Computed values

With PBEsol ΔSCF on r2SCAN+rVV10 geometries, we obtain for a surface Ga atom (bonded to 5 O; 1.4 Å below the adsorbate-free surface's top heavy atom) beside intact adsorbed Si2Cl6 on amorphous InGaZnO4 with a surface OH density of 6.9 nm⁻² (at a coverage of 0.86/nm²) (remark: its lab check passed, but had no case like this; one small patch, and a learned potential made the glass; the surface is metastable, as it has a lower form; at best metastable, as a reacted form is lower; a bond of the surface opens) a Ga 2p3/2 core-level shift with respect to the substrate line of -0.17 eV.